Calculated properties

[HSE] Na2CeTiCl8 (P2/m, no. 10): magnitude of the largest Ce magnetic moment within atomic spheres = 0.98 μB, magnitude of the largest Ti magnetic moment within atomic spheres = 0.82 μB